First-principles data

Ba1 O6 Sr1 Ti1 Zr1 in #216 | DFT-PBEsol | average volume per atom 13 Å^3/atom